Computed values

[PBEsol] Sr2Y2Au2SeS5 (space group Pm, monoclinic): ΔH_mix relative to SrYAuSe3 (P21/m) and SrYAuS3 (P21/m) = 17.31 meV atom⁻¹